First-principles data

| Formula | Space group | System | Theory | Result |
|---|---|---|---|---|
| Sc2Se3 | C2/m | O on Se's site, site 4i at 0.26 0 0.75, in the growth that favours it most | r2SCAN with HSE06 band edges | formation energy with Fermi level at valence band top (charge 0) 0.83 eV |
| In₃AgAs₂Te₂ | P4̄m2, no. 115 | (001) face, half a layer of Ag termination above Te | r2SCAN+rVV10 | surface energy 0.32 J/m² |